Computed values

A (100) slab of potassium silver trifluoride (Pnma) (9.2 Å film) was studied in HSE06, where its density of states within about 0.2 eV of the Fermi level equals 0.169 states/eV per atom.